Formula; Case; Functional; Remark; Result
reaction C6H6* → cyclo[CCHCHCHCHCH]* + H* on Si-terminated tetragonal MoSi2(112) precovered with 16.9 Si per nm²; lateral cell area: 1.24 nm²; rev-vdW-DF2; "this method missed its lab check on clean surfaces' barriers; the surface itself rearranges; the layer rearranges into a lower form than its reference; the layer has a lower arrangement that the search missed; counts from the reactant's rearranged layer; the top may be too high, as its layer is in a higher form than the reactant's"; "activation barrier from the adsorbed reactant 1.43 eV; reverse activation barrier from the separately adsorbed products 2.17 eV"
surface dissociation step CHCHNH2* + * → CHCHNH* + H* on Al/Ni-terminated NiAl(110); -; RPBE//rev-vdW-DF2; -; activation barrier from the adsorbed reactant 0.55 eV
the reaction cyclo[CH(SiCl)CHCHCHCH]* → cyclo[CH(Si)CHCHCHCH]* + Cl* on Si-terminated MnP-type RhSi(011) (axes b < a < c); -; r²SCAN+rVV10//rev-vdW-DF2; the same calculation in rev-vdW-DF2 missed its lab check; activation barrier from the adsorbed reactant 0.32 eV
AlHCl2* → AlHCl* + Cl* on the Al-terminated θ-CuAl2(001) surface; -; RPBE//rev-vdW-DF2; -; "activation barrier from the adsorbed reactant 0.19 eV; energy of the transition state relative to the gas-phase reactant -0.98 eV"